According to one-shot HSE06 on r2SCAN+rVV10 orbitals and geometries, a polar o-phase (Pca21) Hf$_{0.5}$Zr$_{0.5}$O$_2$ (111) film with 5 layers of metal ions and vacuum on both sides (P ∥ c, alternating Hf/Zr planes, 3 H$_2$O(ads)/45 Å² on each face) (remark: the same calculation in r2SCAN+rVV10 missed its lab check; includes the effect of the field from its faces' net charge) has an energy change from the bare film (per H2O taken up, negative if favorable) of -1.123 eV.
According to r2SCAN on r2SCAN+rVV10 geometries, a polar o-phase (Pca21) ZrO$_2$ (011) film with 8 layers of metal ions and vacuum on both sides (c as the polar axis, uptake of 4 H$_2$O per surface plus transfer of 1 H⁺ from the positive to the negative surface, cell area 38 Å²) (remark: not checked against measurements; rough, as the bare film leaves this phase) has an energy change from the bare film (per cell, taking up H2O, negative if favorable) of -8.193 eV.
According to r2SCAN on r2SCAN+rVV10 geometries, a free-standing (110) film of 8 cation layers cut from cubic (Fm-3m) HfO2 (with 2 H2O taken up on each face per 36 Å² cell) (remark: the same calculation in r2SCAN+rVV10 missed its lab check; the film left that phase as it relaxed, and what it became depends on the search; rough, as the bare film leaves this phase) has an energy change from the bare film (per H2O taken up, negative if favorable) of -1.991 eV.